MgCd3At8 (space group I-42m); PET-MAD-S 1.6+D3(BJ) (machine-learned potential); mean atomic volume 43 Å3/atom
CdZnO2 (space group Pmn21); r2SCAN; mean atomic volume 14 Å3/atom
In3Ga3S3Te2Se (space group P31m); PET-OMat-S+D3(BJ) (machine-learned potential); mean atomic volume 27 Å3/atom
YScC (space group P2/m), uniaxial strain ε = +1.6% along [010]; AM05; mean atomic volume 20 Å3/atom